Simulation summary

With rev-vdW-DF2, we obtain for CH2CH2OH on the (0001) surface of ruthenium a d_O–H of the adsorbed species of 0.98 Å.